{"compound": "Mn_2/α-cristobalite SiO2(101), F coverage 4.9 per nm²", "method": "r²SCAN+rVV10", "remark": "this method missed its lab check; reactions weren't searched for, so a lower one may exist", "energy of the configuration with broken surface bonds relative to the lowest-energy intact one [eV]": -0.78}
{"compound": "gas-phase dissociative ionization of W(CO)5(py) forming the W(CO)5⁺ ion and neutral pyridine plus 2 e⁻", "system": "py: pyridine", "method": "r²SCAN-D4//ωB97X-D3(BJ)", "remark": "not checked against measurements", "Eth (thermochemical, 0 K) [eV]": 10.22}
{"compound": "Ta2N", "space_group": "P-31m", "system": "P hopping between interstitial positions, at rest P takes a site of N and pushes that atom out, in the fastest direction, within the (001) plane, under 1 bar each of PH3 and H2, as if the solution stayed dilute and no compound formed", "method": "r²SCAN+rVV10 + harmonic transition-state theory on rescaled r²SCAN geometries and vibrations", "remark": "not checked against measurements; the lowest interstitial has a host atom off its site, which may take a high barrier to reach; in the undisturbed crystal it would dissolve less, bind to vacancies more strongly and perhaps move faster; one saddle of the network is mostly a move of host atoms, with an assumed prefactor; reaching this path from the most stable site may cost more", "log10 P (permeability in atoms/m/s, T = 100 °C)": -41.2, "log10 P (permeability in atoms/m/s, T = 400 °C)": -12.8, "log10 P (permeability in atoms/m/s, T = 800 °C)": 0.5}
{"compound": "Ru incorporated on the Si sublattice where Si-terminated CoSi2(111) meets β-Si3N4(0001) in a coincidence lattice", "system": "one solute atom per 0.49 nm², matched at 4:1 surface cells, rotated by 0°, Si3N4 strained by -1.2% and -1.2%", "method": "DFT (PBEsol)", "remark": "the same calculation in r2SCAN missed its lab check; an idealized interface, with no sites tried inside the Si3N4; depends on the coverage, as the cell is narrow; the fracture surfaces are metastable", "Rice-Wang change in work of separation per solute atom, solute on the CoSi2 fracture surface (negative if embrittling) [eV]": -0.39}